DFT results

Within ωB97M-V//ωB97X-D3(BJ), the gas-phase dissociation GaH2(hmds)⁺ → GaH2⁺ + hmds (hmds: bis(trimethylsilyl)amido) (remark: not checked against measurements) is found to have an energy change on dissociation at 0 K of 3.08 eV.
Within ωB97M-V//ωB97X-D3(BJ), the gas-phase dissociation Hf(NHtBu)(OMe)3⁺ → Hf(OMe)3 + NHtBu⁺ (rearranged) (remark: not checked against measurements) is found to have an energy change on dissociation at 0 K of 1.77 eV.
Within ωB97M-V//ωB97X-D3(BJ), the gas-phase dissociation Co(SiH3)(CO)3⁻ (rearranged) → Co(SiH3)(CO)2⁻ + CO (remark: not checked against measurements; unsure, as CCSD(T) disagrees; the double hybrid and the other functionals disagree) is found to have an energy change on dissociation at 0 K of 1.46 eV.
Within ωB97M-V//ωB97X-D3(BJ), the gas-phase dissociation PdCl2(cod)⁻ (rearranged) → PdCl(cod)⁻ (rearranged) + Cl (cod: 1,5-cyclooctadiene) (remark: not checked against measurements) is found to have an energy change on dissociation at 0 K of 3.07 eV.
the gas-phase dissociation Ni(OH)(hfac)⁻ → Ni(OH) + hfac⁻ (hfac: hexafluoroacetylacetonato) was studied in ωB97M-V//ωB97X-D3(BJ) (remark: not checked against measurements), where its energy change on dissociation at 0 K equals 2.39 eV.
the gas-phase dissociation Ni(NMe2)2⁺ → Ni(NMe2) + NMe2⁺ (rearranged) was studied in ωB97M-V//ωB97X-D3(BJ) (remark: not checked against measurements; a ground state's spin is unsure; spin-contaminated), where its energy change on dissociation at 0 K equals 1.80 eV.
Within ωB97M-V//ωB97X-D3(BJ), the gas-phase dissociation MnCp(CO)2(OH2)⁻ (in loosely held pieces) → Mn(CO)2(OH2) + Cp⁻ (remark: not checked against measurements; the double hybrid and the other functionals disagree; spin-contaminated) is found to have an energy change on dissociation at 0 K of 3.10 eV.
the gas-phase dissociation Co(MeCp)(C4H6)⁻ (rearranged) → Co(C4H6) + MeCp⁻ (ligand: butadiene) was studied in ωB97M-V//ωB97X-D3(BJ) (remark: not checked against measurements; the double hybrid and the other functionals disagree; a ground state's spin is unsure), where its energy change on dissociation at 0 K equals 2.45 eV.
Within ωB97M-V//ωB97X-D3(BJ), the gas-phase dissociation RuH(hfac)(CO)2⁻ → RuH(CO)2⁻ + hfac (hfac: hexafluoroacetylacetonato) (remark: not checked against measurements) is found to have an energy change on dissociation at 0 K of 4.98 eV.
the gas-phase dissociation SnMe3(NiPr2)⁻ → SnMe3 + NiPr2⁻ was studied in ωB97M-V//ωB97X-D3(BJ) (remark: not checked against measurements; the ion is at best metastable), where its energy change on dissociation at 0 K equals 1.39 eV.
Within ωB97M-V//ωB97X-D3(BJ), the gas-phase dissociation TiCl3(hmds)⁻ → TiCl3 + hmds⁻ (hmds: bis(trimethylsilyl)amido) (remark: not checked against measurements) is found to have an energy change on dissociation at 0 K of 3.57 eV.
Within ωB97M-V//ωB97X-D3(BJ), the gas-phase dissociation Pt(CO)2(NCMe)⁺ (rearranged) → Pt(CO)(NCMe)⁺ + CO (NCMe: acetonitrile) (remark: not checked against measurements) is found to have an energy change on dissociation at 0 K of 1.02 eV.
Within ωB97M-V//ωB97X-D3(BJ), the gas-phase dissociation AsMe2(OSiMe3)⁻ (in loosely held pieces) → AsMe2 + OSiMe3⁻ (remark: not checked against measurements; the ion is at best metastable) is found to have an energy change on dissociation at 0 K of 0.54 eV.
Within ωB97M-V//ωB97X-D3(BJ), the gas-phase dissociation SeH(NHtBu)⁻ (in loosely held pieces) → SeH + NHtBu⁻ (remark: not checked against measurements) is found to have an energy change on dissociation at 0 K of 1.86 eV.
the gas-phase dissociation PdCp2⁺ → PdCp⁺ + Cp was studied in ωB97M-V//ωB97X-D3(BJ) (remark: not checked against measurements; a structure keeps a stray imaginary mode), where its energy change on dissociation at 0 K equals 3.27 eV.
the gas-phase dissociation Ga(OH)(Me-amd)2⁻ (rearranged) → Ga(OH)(Me-amd)⁻ + Me-amd (Me-amd: N,N'-dimethylacetamidinato) was studied in ωB97M-V//ωB97X-D3(BJ) (remark: not checked against measurements; the ion is at best metastable; a dipole-bound anion wouldn't show in this basis), where its energy change on dissociation at 0 K equals 2.28 eV.
the gas-phase dissociation B(NH2)(NHtBu)2⁺ → B(NHtBu)2⁺ + NH2 was studied in ωB97M-V//ωB97X-D3(BJ) (remark: not checked against measurements), where its energy change on dissociation at 0 K equals 2.20 eV.
Within ωB97M-V//ωB97X-D3(BJ), the gas-phase dissociation CoCp(C4H6)⁻ (rearranged) → CoCp⁻ + 1,3-C4H6 (ligand: butadiene) (remark: not checked against measurements; the double hybrid and the other functionals disagree; a ground state's spin is unsure; a structure keeps a stray imaginary mode) is found to have an energy change on dissociation at 0 K of 1.79 eV.
Within ωB97M-V//ωB97X-D3(BJ), the gas-phase dissociation MgCl(NEtMe)⁺ → MgCl + NEtMe⁺ (rearranged) (remark: not checked against measurements) is found to have an energy change on dissociation at 0 K of 0.70 eV.
Within ωB97M-V//ωB97X-D3(BJ), the gas-phase dissociation Co(acac)(CO)⁺ → Co(acac)⁺ + CO (acac: acetylacetonato) (remark: not checked against measurements) is found to have an energy change on dissociation at 0 K of 1.25 eV.
the gas-phase dissociation Se(NH2)(NHtBu)⁺ → Se(NHtBu) + NH2⁺ was studied in ωB97M-V//ωB97X-D3(BJ) (remark: not checked against measurements; the ion is at best metastable), where its energy change on dissociation at 0 K equals 5.91 eV.
the gas-phase dissociation TiCl3(dmae)⁻ → TiCl3 + dmae⁻ (dmae: 2-dimethylaminoethoxo) was studied in ωB97M-V//ωB97X-D3(BJ) (remark: not checked against measurements), where its energy change on dissociation at 0 K equals 4.86 eV.
Within ωB97M-V//ωB97X-D3(BJ), the gas-phase dissociation GaH2(hmds)⁻ → GaH2⁻ + hmds (hmds: bis(trimethylsilyl)amido) (remark: not checked against measurements) is found to have an energy change on dissociation at 0 K of 3.34 eV.
Within ωB97M-V//ωB97X-D3(BJ), the gas-phase dissociation Ti(vinyl)(NMe2)3⁺ (rearranged) → Ti(NMe2)3⁺ + C2H3 (remark: not checked against measurements) is found to have an energy change on dissociation at 0 K of 1.77 eV.
the gas-phase dissociation SeMe(SMe)⁺ → SeMe + SMe⁺ (rearranged) was studied in ωB97M-V//ωB97X-D3(BJ) (remark: not checked against measurements), where its energy change on dissociation at 0 K equals 2.32 eV.
the loss of H⁻ from the loosely bound TeH(NiPr2)⁻ complex to give Te(NiPr2) in the gas phase was studied in ωB97M-V//ωB97X-D3(BJ) (remark: not checked against measurements), where its energy change on dissociation at 0 K equals 2.48 eV.
the gas-phase dissociation YEt2(NH2)⁻ (rearranged) → YEt(NH2) + C2H5⁻ was studied in ωB97M-V//ωB97X-D3(BJ) (remark: not checked against measurements), where its energy change on dissociation at 0 K equals 3.33 eV.
Within ωB97M-V//ωB97X-D3(BJ), the gas-phase dissociation Co(CO)2(NO)(thf)⁺ → Co(CO)2(thf)⁺ + NO (thf: tetrahydrofuran) (remark: not checked against measurements; spin-contaminated) is found to have an energy change on dissociation at 0 K of 0.78 eV.
the gas-phase dissociation Zr(SiMe3)(OMe)3⁺ → Zr(OMe)3⁺ + SiMe3 was studied in ωB97M-V//ωB97X-D3(BJ) (remark: not checked against measurements), where its energy change on dissociation at 0 K equals 1.57 eV.
the gas-phase dissociation BH(iPr)2⁺ → B(iPr)2⁺ + H was studied in ωB97M-V//ωB97X-D3(BJ) (remark: not checked against measurements), where its energy change on dissociation at 0 K equals 0.99 eV.
Within ωB97M-V//ωB97X-D3(BJ), the gas-phase dissociation ScCl3(thf)⁻ → ScCl3⁻ + THF (thf: tetrahydrofuran) (remark: not checked against measurements) is found to have an energy change on dissociation at 0 K of 0.34 eV.
Within ωB97M-V//ωB97X-D3(BJ), the gas-phase dissociation MgCpPh⁺ → MgCp⁺ + Ph (remark: not checked against measurements) is found to have an energy change on dissociation at 0 K of 1.92 eV.